Q: What does DFT-r2SCAN give for Ru in place of Si at the coincidence-lattice heterointerface of C54 TiSi2(001) and Si-terminated 3C-SiC(111) (one solute atom per 0.59 nm², matched at 3:7 surface cells, rotated by 10.7°, SiC strained by 1.6% and 1%, with a the shortest axis and c the longest) (remark: not checked against measurements; an idealized interface, with no sites tried inside the SiC; may depend strongly on the coverage; includes a transfer of charge that parted faces wouldn't have)?
A: The E_seg^surf for solute left on SiC after separation (reference: substitutional site in bulk TiSi2, negative if bound) is -0.53 eV.